Formula  Case  Theory  Remark  Defect charge stable across the Si bandgap [e]
Si dangling bond (backed by three O) with Al in place of the Si near the interface of SiO2 on Si(001)  3.1 Å into the a-SiO₂ from interface 1  r2SCAN  one site in one model; shallow levels aren't counted  0.00